| Crystal | System | Method | Remark | Result |
|---|---|---|---|---|
| TiN(111), with a full layer of O in the places of the next N, and H on one O in three, carrying the product of O-H* + MoCl5 → O-MoCl4* + HCl | reaction MoCl4* + H2 → MoHCl3* + HCl, 0.93 nm² cell, gas at 10 Pa | transition-state theory on rev-vdW-DF2//r²SCAN+rVV10 | not checked against measurements; a higher saddle may lie on the way; an unconfirmed saddle; from a constrained structure, not a true saddle; the precursor's own reaction is doubtful | log10 of the probability of reaction per gas-surface collision at 250 °C -11.9 |
| the gas-phase silylation SnCl2 + SiH4 → Sn(SiH3)Cl + HCl | - | transition-state theory with Eckart tunneling on ωB97M-V//ωB97X-D3(BJ) | not checked against measurements | high-pressure-limit log₁₀(reaction efficiency per collision) at 100 °C -23.7; high-pressure-limit log₁₀(reaction efficiency per collision) at 200 °C -19.4; high-pressure-limit log₁₀(reaction efficiency per collision) at 300 °C -16.5; high-pressure-limit log₁₀(reaction efficiency per collision) at 400 °C -14.5 |
| the gas-phase reaction Al(CH3CH(CH3)O)(CH3)2 + SiH3NHSiH3 → Al(CH3CH(CH3)O)(N(SiH3)2)(CH3) + CH4 | second reactant: a molecular model of an imide bridge; surface modeled: silicon nitride | transition-state theory with Eckart tunneling on ωB97M-V//ωB97X-D3(BJ) | not checked against measurements | high-pressure-limit log₁₀(reaction efficiency per collision) at 100 °C -10.1; high-pressure-limit log₁₀(reaction efficiency per collision) at 200 °C -9.6; high-pressure-limit log₁₀(reaction efficiency per collision) at 300 °C -9.2; high-pressure-limit log₁₀(reaction efficiency per collision) at 400 °C -8.8 |
| gas-phase silyl group transfer between HfCl$_{4}$ and SiHCl$_{3}$ producing Hf(SiCl$_{3}$)Cl$_{3}$ and HCl | - | transition-state theory with Eckart tunneling on ωB97M-V//ωB97X-D3(BJ) | not checked against measurements | high-pressure-limit log₁₀(reaction efficiency per collision) at 100 °C -32.9; high-pressure-limit log₁₀(reaction efficiency per collision) at 200 °C -27.0; high-pressure-limit log₁₀(reaction efficiency per collision) at 300 °C -23.1; high-pressure-limit log₁₀(reaction efficiency per collision) at 400 °C -20.4 |
| homogeneous gas reaction MoCl$_{5}$ + CH$_{3}$ → MoCl$_{4}$ + CH$_{3}$Cl (abstraction route) | - | transition-state theory with Eckart tunneling on ωB97M-V//ωB97X-D3(BJ) | not checked against measurements; overstated, as the saddle lies below the reactants | high-pressure-limit log₁₀(reaction efficiency per collision) at 100 °C -5.4; high-pressure-limit log₁₀(reaction efficiency per collision) at 200 °C -5.3; high-pressure-limit log₁₀(reaction efficiency per collision) at 300 °C -5.2; high-pressure-limit log₁₀(reaction efficiency per collision) at 400 °C -5.2 |
| amorphous Ta$_{2}$O$_{5}$ with 4.7 OH/nm² | reaction O-H* + MoO2Br2 → O-MoO2Br* + HBr, 1.27 nm² cell, gas at 10 Pa | transition-state theory on optB88-vdW//r²SCAN+rVV10 | r2SCAN+rVV10 missed its lab check on sticking probabilities; a lower path may exist; one patch of a glass that a learned potential made; the slab has a lower form; with estimated vibrations | log10 of the probability of reaction per gas-surface collision at 250 °C 0.0 |
| gas-phase reaction Si(CH3)3(NHSi(CH3)3) + Si(OH)(OSiH3)3 → Si(OH)(CH3)3 + Si(CH3)3(NHSi(OSiH3)3) | second reactant: a molecular model of a lone silanol; surface modeled: silica | transition-state theory with Eckart tunneling on ωB97M-V//ωB97X-D3(BJ) | not checked against measurements | high-pressure-limit log₁₀(reaction efficiency per collision) at 100 °C -23.1; high-pressure-limit log₁₀(reaction efficiency per collision) at 200 °C -20.4; high-pressure-limit log₁₀(reaction efficiency per collision) at 300 °C -18.6; high-pressure-limit log₁₀(reaction efficiency per collision) at 400 °C -17.3 |
| amorphous HfO2 with 6.7 OH per nm² | reaction O-H* + MoCl5 → O-MoCl4* + HCl, 1.19 nm² cell, gas at 10 Pa | transition-state theory on optB88-vdW//r²SCAN+rVV10 | r2SCAN+rVV10 missed its lab check on sticking probabilities; one patch of a glass that a learned potential made; the saddle may be that of another motion; with estimated vibrations | log10 of the probability of reaction per gas-surface collision at 250 °C 0.0 |
| bare Ru(0001) | reaction SiH3(nBu) → SiH2(nBu)* + H* (SiH3(nBu) = butylsilane), 1.01 nm² cell, gas at 10 Pa | transition-state theory on rev-vdW-DF2//r²SCAN+rVV10 | this method missed its lab check on sticking probabilities; an upper limit; no saddle was found | log10 of the probability of reaction per gas-surface collision at 250 °C 0.0 |
| clean W(110) surface | reaction Mo(C6H6)2 → C12H11Mo* + H* (by C-H scission) at a full inhibitor layer of (dimethylamino)trimethylsilane (bound by SiMe3(NMe2) → SiC5H14N* + ½ H2; 2.0 per nm²), 1.48 nm² cell, gas at 10 Pa | transition-state theory on rev-vdW-DF2//r²SCAN+rVV10 | not checked against measurements; a structure isn't fully relaxed; the inhibitors move aside, over an unknown barrier; with estimated vibrations | log10 of the probability of reaction per gas-surface collision at 250 °C -14.8 |
| amorphous Al$_{2}$O$_{3}$ with 7.2 OH/nm² | reaction [C4H12NSi]* + Mo(C6H6)2 → [C4H12NSi]Mo(C6H6)* + C6H6 at a full inhibitor layer of bis(dimethylamino)dimethylsilane (bound by SiMe2(NMe2)2 + H* → SiC4H12N* + C2H7N; 1.8 per nm²), 1.11 nm² cell, gas at 10 Pa | transition-state theory on rev-vdW-DF2//r²SCAN+rVV10 | not checked against measurements; a structure isn't fully relaxed; from a constrained structure, not a true saddle; one patch of a glass that a learned potential made; the slab has a lower form; the true top may be higher; with estimated vibrations | log10 of the probability of reaction per gas-surface collision at 250 °C -20.9 |
| clean Mo(110) surface | reaction MoCl5 → MoCl4* + Cl* at a full inhibitor layer of C6H6 (bound by C6H6 → C6H5* + ½ H2; 2.6 per nm²), 1.54 nm² cell, gas at 10 Pa | transition-state theory on r²SCAN+rVV10 | not checked against measurements; an upper limit; the inhibitors move aside, over an unknown barrier; with estimated vibrations | log10 of the probability of reaction per gas-surface collision at 400 °C 0.0 |